Computed values

rhombohedral La2RhAu (#160); MS-PBEl; density of states within about 0.2 eV of the Fermi level 0.568 states/eV per atom; mean Fermi velocity 3.290 10⁵ m/s
rhombohedral CuFe2IO6 (#146); MVS; largest spin moment on one atom 3.972 μB
tetragonal LaLiBi2 (#129), keeping the LaPdBi2 lattice; DFT-HSE06 (remark: without LO-TO splitting); highest zone-center phonon frequency 372 cm⁻¹
tetragonal ZrAuGa2 (#123); WC; theoretical band gap 0.00 eV
monoclinic TaAu5 (#12), under an applied pressure of 6 GPa; DFT-r2SCAN; longest distance from Au to its first shell of neighbours 3.092 Å; change in volume -3.464 %
monoclinic TaPt2Se4Te2 (#12); rVV10; volume 25.2 Å³ per atom
hexagonal Ti2In (#194); PET-OMAD-S (machine-learned potential); shear modulus (Hill average) 47.54 GPa; Young's modulus (Hill average) 123.9 GPa; elastic constant C11 178.3 GPa; elastic constant C12 111.9 GPa; elastic constant C13 35.13 GPa; elastic constant C33 226.1 GPa
Pb5SnTe6 (C2/m), +2.25% biaxial strain in the (100) plane; DFT-r2SCAN; energy relative to the unstrained cell 6.608 meV/atom; mean in-plane stress, positive in tension 1.339 GPa
monoclinic SrH2GeO2BrCl (#8); DFT-PBEsol (remark: doubtful); hole mass (harmonic mean over directions) 2.249 m_e
rhombohedral InAl4N5 (#166); DFT-PBEsol; mean electron effective mass 0.48 electron masses
hexagonal Sc2SbSe (#187); DFT-r2SCAN; resistivity times mean free path, ρλ (in the basal plane) 24.02 10⁻¹⁶ Ω m²; resistivity times mean free path, ρλ (along c) 16.53 10⁻¹⁶ Ω m²
Rb2InGaH4 (Amm2); DFT-PBEsol (remark: without LO-TO splitting); highest zone-center phonon frequency 1568 cm⁻¹
rhombohedral Mg2In3GaO8 (#166); DFT-PBEsol; hole mass (harmonic mean over directions) 1.326 m_e; shear modulus (Hill average) 62.73 GPa; Young's modulus (Hill average) 164.7 GPa; elastic constant C11 238.8 GPa; elastic constant C12 106.8 GPa
rhombohedral Ru5Al2 (#166), keeping the Fe5Al2 lattice; DFT-r2SCAN; density of states within about 0.2 eV of the Fermi level 0.626 states/eV per atom; spin polarisation near the Fermi level 4.94 %; largest spin moment on one atom 1.300 μB
CaMg2Pt2 (I4/mmm); MACE-MPA-0 (machine-learned potential) (remark: without LO-TO splitting); highest zone-center phonon frequency 303 cm⁻¹
rhombohedral Cd2Zn3S3Se2 (#160); DFT-PBEsol; elastic Debye temperature 257.0 K
tetragonal CdHg2Zn2Se5 (#119); PET-OMat-S (machine-learned potential); formation energy -0.47 eV per atom
NaAgPtF6 (P312); DFT-r2SCAN (remark: doubtful); hole mass (harmonic mean over directions) 7.769 m_e
Li4ZrS4 (I-42m); DFT-r2SCAN; density 2.067 g/cm³; mean distance to the nearest neighbour 2.441 Å; lattice constant a 6.024 Å; lattice constant c 10.94 Å; mean distance from the Li site to its 4 nearest neighbours 2.552 Å
VS2 (R3m), -1.2% uniaxial strain along [1-100]; HSE06+D3(BJ); net magnetic moment 0.33 μB per atom
tetragonal MgSe (#136); HSE06+BSE; refractive index at 589 nm with excitons 2.413 [expt.: MgSe (rock salt, Fm-3m): refractive index 2.44 (at 589 nm)]
tetragonal W4RhAl5 (#83); PET-OMAD-S (machine-learned potential); volume 14.6 Å³ per atom
ScPt2In (I-4m2); r²SCAN+D3(BJ)-ATM+SOC; volume 17.2 Å³ per atom
triclinic Cs3RbTlBr5 (#1); DFT-PBEsol (remark: doubtful); mean electron effective mass 0.69 electron masses